NbSi2N4 [P63/mmc] | r2SCAN | ΔHf: -1.2 eV/atom